{"compound": "α-cristobalite SiO2(101) with 4.9 single silanols per nm²", "system": "band of the Hf-N stretch of NH2 bonded to Hf and N (one mode per cell) at the reacting site after the step O-HfCl3* + N2H4 → O-HfCl2(NHNH2)* + HCl (earlier: HfCl4 binds at O-H and loses Cl as HCl), 1.6 nm² cell", "method": "DFT-PBEsol", "remark": "not checked against measurements; another conformer than in r2SCAN+rVV10; the product may have lower forms; less sure, as it couples to atoms that were held", "absolute IR intensity A per cell (E-field perpendicular to the surface) [km/mol]": 3.7}
{"compound": "H-saturated Si(100)-2×1 (two H per dimer, one on each Si)", "system": "band of the symmetric C-H stretch of CH3 bonded to C (one mode per cell) at the reacting site after the step Si-H* + Hf(NEtMe)4 → Si-NEtMe* + HfH(NEtMe)3, slab model with a cell area of 1.2 nm²", "method": "r2SCAN+rVV10", "remark": "not checked against measurements; the product may have lower forms", "absolute IR intensity A per cell (E-field perpendicular to the surface) [km/mol]": 5.7}
{"compound": "bare Ru(0001)", "system": "band of the C-C stretch of CH bonded to two C and Ru (mixed with the bend of CH bonded to two C and Ru; the highest in wavenumber of 4 such; 2 modes per cell) at the reacting site after the step aniline → NHPh* + H* (aniline dissociates at a bond to H), 1.0 nm² cell", "method": "DFT-PBEsol", "remark": "not checked against measurements; the product may have lower forms", "absolute IR intensity A per cell (E-field perpendicular to the surface) [km/mol]": 1.2}
{"compound": "NH2/NH-terminated β-Si3N4(0001) (6.0 NH2 nm⁻², 6.0 NH nm⁻²)", "system": "band of the symmetric Si-N stretch of NH bonded to two Si (mixed with the motion of the slab's own bonds; bend of SiH bonded to two Cl and N; one mode per cell) at the reacting site after the step N-H* + SiHCl3 → N-SiHCl2* + HCl, slab model with a cell area of 1.5 nm²", "method": "DFT-PBEsol", "remark": "not checked against measurements; the product may have lower forms; less sure, as it couples to atoms that were held", "absolute IR intensity A per cell (E-field perpendicular to the surface) [km/mol]": 2.8}